cubic stannic oxide [Pa-3, No. 205], Co substitutional on Sn (CoSn), 1 of 8 replaced by DFT (r2SCAN) => substitution energy 4.16 eV